DFT results

compound & symmetry & method & mean Be NN distance [angstrom] & mean Zn NN distance [angstrom] \\
\hline
BeZnCd8S4Te6 & Pm & HSE06 hybrid DFT & 2.067 & 2.343 \\